| Compound | Space group | Theory | Plasma frequency ωp [eV] | Root-mean-square Fermi velocity [×10⁵ m/s] | ρλ [×10⁻¹⁶ Ω m²] | ħω_p,min [eV] | Largest principal value of ωp [eV] | Product of resistivity and electron mean free path along the most favourable axis [×10⁻¹⁶ Ω m²] |
|---|---|---|---|---|---|---|---|---|
| intermetallic Ag₂Au₄Sn₃ | C2/m | r2SCAN meta-GGA | 5.73 | 9.36 | 14.6 | 4.04 | 6.41 | 12.0 |